Simulation summary

[PBEsol ΔSCF on r2SCAN+rVV10 geometries] bare Al(111), W atom (in F5W; bonded to 5 F, and to Al of the surface) of the adsorbed product of the step WF6 → WF5* + F*, coverage 0.91 per nm² (remark: not checked against measurements; the product may have lower forms; less sure for a transition metal in a compound): XPS chemical shift of W 4f7/2 vs. W bonded to 6 F in WF6(g) (adsorbate-free surface work function added) = -8.37 eV
[HSE06 ΔSCF on r2SCAN+rVV10 geometries] bare m-ZrO2(-111) surface, W atom (bonded to 6 F, and to O of the surface) of intact adsorbed WF6, 0.75 nm⁻² coverage (remark: not checked against measurements; at best metastable, as a reacted form is lower; less sure, as electrons probably drifted into a level that the hole pulls down; less sure for a transition metal in a compound): W 4f7/2 core-level shift with respect to W bound to 6 F atoms in gaseous WF6 = -3.07 eV